Calculated properties

- calcium metavanadate (space group C2/m): AM05 formation energy per atom -2.7 eV atom⁻¹ [lab value: formation enthalpy = -2330 kJ/mol (298 K)]
- VCu3S3Se (space group R3m): r2SCAN+rVV10 (remark: doubtful: it includes the strain energy of another functional's geometry) formation energy per atom -0.7 eV atom⁻¹
- Ga3PdSc3Ge2 (space group P-62m): LAK formation energy per atom -0.7 eV atom⁻¹
- PbFe2O4 spinel: GGA-PBEsol (remark: not the ground state) formation energy per atom -1.0 eV atom⁻¹